Calculated properties

formula & space group & system & theory & remark & result \\
\hline
Cd$_2$SeTe & Pmn2$_1$, orthorhombic & I dopant on a Te site, dopant: I, 25% & DFT (r2SCAN) & - & unit-cell parameter a 4.552 Å; cell length b 9.066 Å; c-axis length 6.405 Å; ⟨d$_{NN}$⟩ (dopant site, 4-fold coordination) 3.085 Å; ΔV/V (per-atom volumes) 3.476 % \\
Ti2RuAl3 & P63/mmc & - & DFT-LDA & - & electronic density of states near the Fermi level (within about 0.4 eV) 0.977 states/eV per atom \\
CsRbAuP & Ama2 & (010) surface, 7.6 Å film & DFT-LDA & doubtful: it includes the strain energy of another functional's geometry & surface formation energy 0.51 J m-2 \\
CaMn$_2$NAs & Cmcm, orthorhombic & neutral vacancy on the Ca sublattice, 30 atoms per supercell, pure elements as reference & SevenNet-l3i5 (machine-learned potential) & - & ΔE$_f$ 3.76 eV \\
In4GaAs2Sb3 & Imm2 & - & HISS & - & calculated E$_g$ (direct) 0.370 eV \\
tin monosulfide (SnS) & Cmc2$_1$, orthorhombic & two-dimensional crystal, 1 monolayer & hybrid DFT (HSE06) & doubtful: it includes the strain energy of another functional's geometry & enthalpy of formation -0.40 eV per atom \\
TaRuO4 & I41md & (110) surface, 9.6 Å film & hybrid DFT (HSE06) & - & ionisation energy 7.28 eV \\
V$_3$AgS$_6$ & R$\bar{3}$, rhombohedral & - & DFT (PBEsol) & - & atomic volume 17.4 Å3/atom \\
calcium orthovanadate (Ca$_3$V$_2$O$_8$) & C2/m, monoclinic & Te dopant on a vanadium site, substituted fraction x = 1/8 & DFT (r2SCAN) & - & M$_{tot}$ per cell 1 μ_B; largest local magnetic moment (spin contribution) 0.315 μ_B \\
BaCu$_4$P$_2$ & R$\bar{3}$m, rhombohedral & Pb dopant on a Cu site (6-fold site), substituted fraction x = 1/16 & r²SCAN+SOC & - & electronic density of states near the Fermi level (within about 0.4 eV) 0.219 states/eV per atom \\
Ge$_3$As$_2$P & C2/m, monoclinic & - & HSEsol & - & calculated band gap 1.06 eV \\
Au$_8$Sb(110) slab & I4/mmm, tetragonal & 12.6 Å thick & SevenNet-l3i5 (machine-learned potential) & - & surface formation energy 0.80 J m-2 \\
Ba3Sr3BiSb2Cl3 & Cm & - & LAK & doubtful: it includes the strain energy of another functional's geometry & enthalpy of mixing ΔH$_{mix}$ from the R3m end members BaSrSbCl and BaSrBiCl -0.040 meV per atom \\
Ag4Zn5 & I4/mmm & (100) surface, 16.5 Å film & DFT (r2SCAN) & - & surface formation energy 1.10 J m-2 \\
Hf3Zr4TiN8 & R-3m & O substituting for N (next to 3 Hf and 3 Zr), 1 in 16 & DFT (r2SCAN) & - & energy of substitution -1.17 eV \\
BaNiGe(100) slab & Pnma, orthorhombic & 11.7 Å thick & DFT (r2SCAN) & - & electronic density of states near the Fermi level (within about 0.2 eV) 0.745 states/eV per atom \\
ZrNiAuAl(11$\bar{2}$0) slab & P$\bar{3}$m1, trigonal & 10.6 Å thick & r²SCAN+rVV10 & - & electronic density of states near the Fermi level (within about 0.2 eV) 0.569 states/eV per atom \\
Mg$_4$Zn$_3$(0001) slab & P6$_3$/m, hexagonal & 9.2 Å thick & r²SCAN+D3(BJ)-ATM & - & surface formation energy 0.82 J m-2 \\
BaCu$_2$O$_2$ & I4$_1$/amd, tetragonal & Cs dopant on a Ba site, substituted fraction x = 1/6 & DFT (r2SCAN) & - & energy of substitution 2.95 eV \\
BaLaNO & Pmc2$_1$, orthorhombic & neutral vacancy on the La sublattice, 32 atoms per supercell & r²SCAN0 & doubtful: the run may have ended in a false, metastable or unconverged electronic or spin state & calculated largest E$_g$ near the Fermi energy 0.758 eV; calculated HOMO-LUMO gap 0.000 eV \\
Hf3Zr5N8 & P-1 & O substituting for N (site 2 of 4), 1 in 16 & N12 & doubtful: it includes the strain energy of another functional's geometry & energy of substitution -1.49 eV \\
Zr$_2$O(110) slab & Pnnm, orthorhombic & 11.4 Å thick & DFT-LDA & - & E$_{vac}$ − E$_F$ 3.61 eV \\
BaMg$_2$O$_3$(100) slab & Immm, orthorhombic & 5.3 Å thick & MACE-MPA-0 (machine-learned potential) & - & surface formation energy 1.20 J m-2 \\
KH$_3$Cu$_2$S$_2$O$_{10}$ & C2/m, monoclinic & Au dopant on a Cu site, substituted fraction x = 1/4 & r²SCAN+D3(BJ) & doubtful: a missing or small moment may come from starting with too little spin, or none & M$_{tot}$ per cell 2 μ_B \\